Task: estimate the rev-vdW-DF2 result for the reaction Rh(C2H5)(CO)2* → Rh(C2H4)(CO)2* + H* on Rh(111) (remark: this method missed its lab check; further bonds break past the saddle).
Answer: activation barrier from the adsorbed reactant 0.40 eV

Q: What does RPBE//rev-vdW-DF2 give for scission of surface-bound Ti(NH3)F4 into surface-bound TiF4 and NH3 on the N/Ti termination of TiN(100)?
A: The activation barrier from the adsorbed reactant is 1.14 eV.